First-principles data

DD-RSH-CAM with spin-orbit coupling predicts that SbCl3 [Pnma] has a theoretical excess of the smallest direct bandgap over the fundamental bandgap at the DD-RSH-CAM level of 0.03 eV.